With r2SCAN, we obtain for orthorhombic Sb4Sc5Se [Immm, orthorhombic] a shear modulus of 45 GPa and a Young modulus of 111 GPa. With r²SCAN+rVV10, we obtain for CaGe [Cmcm] an enthalpy of formation of -0.77 eV per atom. With r2SCAN, we obtain for monoclinic Ce4Rh4Si3 [C2/c, monoclinic] a current spin polarisation (positive for majority spin) of -59 %, a minimum plasma energy ħω_p over all directions of 1.23 eV, a free-carrier plasma frequency along the direction where it is highest of 1.54 eV, a ρλ product of 42.5 10⁻¹⁶ Ω m², a best-axis resistivity scaling figure of merit ρ_0 × λ of 35.9 10⁻¹⁶ Ω m² and a product of bulk resistivity and mean free path along the least favourable axis of 51.2 10⁻¹⁶ Ω m². Calculations on the (10-12) surface of CaCuSb [P63/mmc] with r2SCAN yield a vacuum work function of 3.46 eV.